First-principles data

| Compound | Case | Functional | Remark | Harmonic wavenumber (intensity-weighted mean) [cm-1] | Harmonic wavenumber with D in place of H [cm-1] |
|---|---|---|---|---|---|
| hydroxylated α-cristobalite SiO$_2$(101) (single silanols, 4.9 OH/nm²) | band of the Si-O stretch of OH bonded to Si (mixed with the motion of the slab's own bonds; the higher in wavenumber of 2 such; 2 modes per cell) at the reacting site after the step O-H* + SiMe3(NC4H8) → O-SiMe2(NC4H8)* + CH4, 1.6 nm² cell | r2SCAN+rVV10 | such values missed their lab check in r2SCAN+rVV10; the product may have lower forms | 972 | 949 |